Task: estimate the r2SCAN result for a (011)-oriented AsGeRh2 surface (space group #31).
Answer: surface energy 1.50 J/m²

Q: What does r2SCAN+rVV10 give for the (0001) surface of Te4O9 (space group R-3)?
A: The surface energy is 0.27 J/m².

Q: What does r2SCAN give for a (20-1)-oriented N2OZr2 surface (space group #12)?
A: The surface energy is 1.22 J/m².

Task: estimate the r2SCAN result for a (001)-oriented Ca4O9Ta2 surface (space group #14).
Answer: surface energy 1.28 J/m²

Q: What does r2SCAN give for a (10-1)-oriented As2Ca8S5 surface (space group #14)?
A: The surface energy is 0.54 J/m².

Q: What does r2SCAN give for a (11-1)-oriented AsGa16In8N23 surface (space group #6)?
A: The surface energy is 1.51 J/m².

Q: What does r2SCAN give for a (130)-oriented ordered CdI1.5Br0.5 surface (space group #36)?
A: The surface energy is 0.09 J/m².

Task: estimate the r2SCAN result for the (10-3) surface of AgAu2Sc2InO6 (space group C2/m).
Answer: surface energy 0.81 J/m²

Task: estimate the r2SCAN result for a (111)-oriented Ge3PtRh2 surface (space group #62).
Answer: surface energy 1.51 J/m²

Task: estimate the r2SCAN result for the (221) surface of Ca3Pt2 (space group P4/mbm).
Answer: surface energy 0.87 J/m²

Q: What does r2SCAN give for a (331)-oriented Co3Si surface (space group #225)?
A: The surface energy is 2.28 J/m².

Task: estimate the r2SCAN result for a (211)-oriented NiTiZn2 surface (space group #216) (no spin).
Answer: surface energy 1.94 J/m²

Task: estimate the r2SCAN result for a (01-12)-oriented BO3Pb surface (space group #148).
Answer: surface energy 0.64 J/m²

Task: estimate the r2SCAN result for the (10-12) surface of Nb9B2N8 (space group P-6m2).
Answer: surface energy 2.69 J/m²

Task: estimate the r2SCAN result for the (001) surface of ScZrN2 (space group P4/nmm).
Answer: surface energy 1.46 J/m²

Q: What does r2SCAN+rVV10 give for the (001) surface of SrIr2As2 (space group I4/mmm) (another cut)?
A: The surface energy is 0.84 J/m².